Calculated properties

## L12 Ag3In
DFT-r2SCAN results
remark: not checked against measurements
ballistic conductance per area (across the (001) plane): 0.793 ×10¹⁵ S/m²
ballistic conductance per area (across the (110) plane): 0.844 ×10¹⁵ S/m²
ballistic conductance per area (across the (111) plane): 0.829 ×10¹⁵ S/m²
ballistic conductance per area (mean over all planes): 0.823 ×10¹⁵ S/m²

## indium gallium zinc oxide [P2/m], zinc vacancy defect next to a tungsten atom occupying an indium lattice site, cation-ordered cell, minimum-energy defect configuration for every charge state
DFT-HSE06 results
remark: not checked against measurements
transition level above valence band (+2/+1): 0.42 eV
pressure coefficient of the transition level's height above the valence band (+2/+1): -26 meV/GPa
pressure coefficient of the transition level's depth below the conduction band (+2/+1): 49 meV/GPa

## elementary step (CH3)2NNH2* → N(CH3)2* + NH2* on Rh(111) at an N precoverage of 6.0 nm⁻², slab cell with a surface area of 1.01 nm²
harmonic transition-state theory on RPBE//rev-vdW-DF2 results
remark: the layer has a lower arrangement that the search missed; the layer rearranges into a higher form than its reference, and a lower one may exist
log10 of the forward rate constant in s⁻¹ (200 °C): 6.7
log10 of the forward rate constant in s⁻¹ (300 °C): 8.0
log10 of the forward rate constant in s⁻¹ (400 °C): 9.0
log10 of the backward rate constant in s⁻¹ (300 °C, per site at unit coverages): 5.1

## La-doped wurtzite AlN with La on 8.33% of cation sites, (0001)-oriented film at 0% biaxial strain, single Al44La4N48 special quasirandom structure
DFT-r2SCAN results
remark: not checked against measurements
lattice constant a: 3.184 Å
lattice constant c: 5.082 Å

## H adsorbed on free-standing single-layer GaS
r2SCAN+rVV10 results
remark: the same atoms are lower as another defect; not checked against measurements
formation energy when neutral (from H2 gas): 1.91 eV

## the aqueous cleavage of the Si-N bond of SiF3-N(SiH3)2 (a cluster model of silicon nitride) by water (helped by NH3), 3 further explicit waters, etchant at 1 mol/L, associative path
ωB97M-V/SMD//B3LYP-D4 results
remark: this method missed its lab check; ωB97M-V's Si-N barriers are far below those from measured etch rates
gas-phase electronic part of the Gibbs energy barrier at 25 °C: 63.1 kJ/mol
continuum solvation part of the Gibbs energy barrier at 25 °C: 8.5 kJ/mol
zero-point part of the Gibbs energy barrier at 25 °C: -14.1 kJ/mol
thermal enthalpy part of the Gibbs energy barrier at 25 °C: -1.3 kJ/mol
entropic (-TΔS) part of the Gibbs energy barrier at 25 °C: 1.8 kJ/mol

## reaction Ti(CH3CH(CH3)O)3(NH3)* → Ti(CH3CH(CH3)O)3* + NH3* on N/Ti-terminated TiN(100)
rev-vdW-DF2 results
remark: the saddle is mainly another motion than the bond's breaking
Ti-N distance in the transition state (breaking bond): 2.99 Å
magnitude of the transition state's imaginary frequency (rigid slab): 108 cm-1
net Bader charge on the adsorbate in the transition state: -0.36 e
zero-point correction to the forward barrier: -0.01 eV

## the reaction SiH2I2* → SiHI2* + H* on Si-terminated CoSi2(111)
optB88-vdW//rev-vdW-DF2 results
remark: not checked against measurements
reaction energy (each species adsorbed separately): -1.00 eV

## gaseous SbMe2(SH)
PBE0-D3(BJ) results
Sb-C distance (centre to ligand): 2.152 Å
Sb-S distance (centre to ligand): 2.434 Å
intrinsic atomic orbital charge on the central Sb: 0.74 e
Bader charge on the central Sb: 1.12 e

## layered hexagonal (held flat) GaN with B on 8.33% of the cation sites, stress-free, one quasi-random Ga44B4N48 cell
DFT-PBEsol results
remark: not checked against measurements
lattice constant a: 3.215 Å
lattice constant c: 4.944 Å

## gaseous GaCl2(NSi2H6), name: dichloro(disilylamido)gallium
ωB97M-V//ωB97X-D3(BJ) results
Ga 4s share of the extra electron's orbital in the relaxed anion: 33 %
Ga 4p share of the extra electron's orbital in the relaxed anion: 26 %
Cl 3p share of the extra electron's orbital in the relaxed anion: 22 %
N 2p share of the extra electron's orbital in the relaxed anion: 7 %
share of the extra electron's orbital in the relaxed anion that lies outside the free atoms' occupied shells: 6 %
root-mean-square radius of the extra electron's orbital in the relaxed anion: 2.0 Å

## Mn-doped polar orthorhombic HfO2 (Pca2₁) with Mn on 6.25% of cation sites and charge-compensating vacancies on 3.12% of O sites, zero stress, one Hf30Mn2O62 SQS supercell, coherent switching path through the t-phase
DFT-r2SCAN results
remark: not checked against measurements
switching barrier: 60.0 meV per formula unit
energy of the reversed state relative to the start, with the dopants left in place: 22.9 meV per formula unit
spontaneous polarization (half the charge switched along c): 44.8 μC/cm²

## bond scission of adsorbed RuH2(PF3)3 that gives RuH(PF3)3* and H* on ruthenium (0001)
rev-vdW-DF2 results
Ru-H distance in the transition state (breaking bond): 2.34 Å
magnitude of the transition state's imaginary frequency (rigid slab): 485 cm-1
net Bader charge on the adsorbate in the transition state: -0.43 e
zero-point correction to the forward barrier: 0.01 eV

## first transition state in the aqueous cleavage of the Si-H bond of Si(GeH3)2(OH)-H (a cluster model of SiGe) by HF2⁻, 3 further explicit waters, etchant at 1 mol/L, associative path; at this point: Si-F forms
B3LYP-D4/C-PCM results
Si-H distance (bond to the leaving group): 1.487 Å
magnitude of the imaginary frequency: 102 cm-1
Si-F distance (forming bond): 2.127 Å
angle between the forming bond and the bond to the leaving group: 81 degrees

## Si dangling bond (backed by two O and one Ge) with added H near the interface of SiO2 on Ge(001), 1.1 Å into the a-SiO2 from interface 2
DFT-HSE06 results
remark: one site in one model; a lower structure may be missing; this method missed its lab check
binding energy (positive if bound) relative to interstitial H 7.0 Å into the Ge (Fermi level at the VBM of Ge): 1.52 eV
binding energy (positive if bound) relative to interstitial H 7.0 Å into the Ge (Fermi level at mid-gap of Ge): 2.18 eV
binding energy (positive if bound) relative to interstitial H 7.0 Å into the Ge (Fermi level at the CBM of Ge): 2.22 eV

## Ni_Cu in the outermost atomic layer of Cu(100)
r2SCAN+rVV10 on rescaled rev-vdW-DF2 geometries results
remark: the same calculation in rev-vdW-DF2 missed its lab check on pure metals; run without spin, though it may be magnetic
substitution energy (Ni taken from ferromagnetic solid Ni, Cu returned to solid Cu): 0.43 eV
segregation energy (from the like site 5.4 Å deep, negative if this site is favored): 0.39 eV

## bare β-Si3N4(0001), band of the C-H stretch of CH2 bonded to C and N (the highest in wavenumber of 3 such; 2 modes per cell) at the reacting site after the step Hf(NEtMe)4 → Hf(NEtMe)3* + NEtMe*, 1.5 nm² cell
r2SCAN+rVV10 results
remark: the product may have lower forms
mean length of the stretching bonds: 1.089 Å
Cartesian force constant between the bond's two atoms (along the bond): 30.4 eV/Å²

## gas-phase abstraction CuCl + H → Cu + HCl
r2SCAN-D4//ωB97X-D3(BJ) results
remark: the same calculation in ωB97M-V missed its lab check on activation energies; the saddle lies below the separated products
activation enthalpy at 298 K (from separated reactants, doublet path): -76.4 kJ/mol

## H loss from CHNH2* to give CNH2* and H* on the Si-terminated (210) facet of TiSi (axis convention b < c < a)
harmonic transition-state theory on r2SCAN+rVV10//rev-vdW-DF2 results
remark: the same calculation in rev-vdW-DF2 missed its lab check on barriers
log10 of the forward rate constant in s⁻¹ (200 °C): 3.5
log10 of the forward rate constant in s⁻¹ (300 °C): 5.2
log10 of the forward rate constant in s⁻¹ (400 °C): 6.4
log10 of the backward rate constant in s⁻¹ (300 °C, per site at unit coverages): 8.0

## the gas-phase reaction Al(CH3CH(CH2)CH3)2(MeCp) → AlH(CH3CH(CH2)CH3)(MeCp) + CH3C(CH2)CH3
RPBE//PBE0-D3(BJ) results
remark: the same calculation in ωB97M-V missed its lab check
reaction enthalpy at 298 K: 47.9 kJ/mol

## hexagonal La2O3 [P-3m1], Al on La's site, charge -1, spin 1/2, about Cs symmetry, nucleus: La with 7 O at 2.34 to 2.77 Å, 4.09 Å from the atom with the most spin, mean of 2 alike
DD-PBE0 on HSE06 geometries results
remark: hardly checked against measurements for such a metal; the cell is far too small for this state; the orbital term is left out, and may be large; the isotropic part lacks core polarization
isotropic ¹³⁹La hyperfine coupling a: 13.1 MHz
axial ¹³⁹La hyperfine coupling b (A∥ = a + 2b): -0.23 MHz

## amorphous Al2O3 surface bearing 7.2 OH groups per nm², (1,3-cyclohexadiene)(p-cymene)ruthenium adsorbed, in-plane cell area 1.11 nm²
optB88-vdW//r2SCAN+rVV10 results
remark: not checked against measurements; includes a surface proton's move; one patch of a glass that a learned potential made; the slab has a lower form
molecular adsorption energy (negative if bound): -1.49 eV

## water attack facilitated by H3PO4(aq) on the SiN_x model cluster Si(NH2)3-NHSiH3 with rupture of the Si–N bond, extra explicit waters: 3, etchant: 1 M, mechanism: associative
LC-ωPBE-D3(BJ)/SMD//B3LYP-D4 results
remark: this method missed its lab check
Gibbs energy of the reactant complex relative to the separated reactants (25 °C): -12.0 kJ/mol
Gibbs energy of the first transition state relative to the separated reactants (Si-O forms, 25 °C): -1.5 kJ/mol
Gibbs energy of the first intermediate relative to the separated reactants (adduct, 25 °C): -21.0 kJ/mol
Gibbs energy of the second intermediate relative to the separated reactants (adduct, 25 °C): -12.7 kJ/mol
Gibbs energy of the third intermediate relative to the separated reactants (adduct, 25 °C): -70.0 kJ/mol
Gibbs energy of the fourth intermediate relative to the separated reactants (adduct, 25 °C): -56.8 kJ/mol

## reaction Zr(CH3NCH2)(N(CH3)2)2(Cp)* → Zr(N(CH3)2)2(Cp)* + CH3NCH2* on Si-terminated ZrSi2(021) (axes c < a < b)
harmonic transition-state theory on optB88-vdW//rev-vdW-DF2 results
remark: the same calculation in rev-vdW-DF2 missed its lab check on barriers
log10 of the forward rate constant in s⁻¹ (200 °C): 1.5
log10 of the forward rate constant in s⁻¹ (300 °C): 3.5
log10 of the forward rate constant in s⁻¹ (400 °C): 5.0
log10 of the backward rate constant in s⁻¹ (300 °C, per site at unit coverages): -2.2